Hf<sub>2</sub>WN (space group Immm, no. 71) | optB86b-vdW (remark: doubtful: it includes the strain energy of another functional's geometry) | heat of formation -0.67 eV per atom
MgZrRuAg (space group P4mm, no. 99) | PET-OMat-S (machine-learned potential) | heat of formation -0.27 eV per atom
YScIn<sub>2</sub>N<sub>4</sub> (space group P4mm, no. 99) | LDA (remark: doubtful: it includes the strain energy of another functional's geometry) | heat of formation -1.06 eV per atom
HfNb2VC4 (space group I4/mmm) | TM (remark: doubtful: it includes the strain energy of another functional's geometry) | heat of formation -0.68 eV per atom
NiV (space group Pm-3m, no. 221) | r²SCAN | heat of formation -0.05 eV per atom
Mg<sub>2</sub>Y<sub>3</sub>Sc (space group P4/mmm, no. 123) | PET-OMAD-S (machine-learned potential) | heat of formation -0.03 eV per atom
Sr<sub>3</sub>ZnN<sub>2</sub>O (space group P4/mmm, no. 123) | GGA-PBEsol (remark: doubtful: two programs disagree under PBEsol) | heat of formation -1.27 eV per atom
BaPt<sub>4</sub>Ga (space group F-43m, no. 216) | rSCAN (remark: doubtful: it includes the strain energy of another functional's geometry) | heat of formation -0.50 eV per atom
monoclinic NaN<sub>3</sub> | WC (remark: doubtful: it includes the strain energy of another functional's geometry) | heat of formation -0.12 eV per atom; vs lab value: NaN3 (R-3m): formation enthalpy = 21.7 kJ/mol, or 0.0562 eV/atom (298.15 K)
Li<sub>2</sub>HgPbO<sub>4</sub> (space group I-42m, no. 121) | SevenNet-0 (machine-learned potential) (remark: doubtful: it relaxed to a cell whose proportions differ from the given one's by over 8%) | heat of formation -1.15 eV per atom
BaAs<sub>2</sub> (space group C2/c, no. 15) | OFR2 | heat of formation -0.86 eV per atom
Ge5Sn3 (space group R3m) | N12 | heat of formation 0.05 eV per atom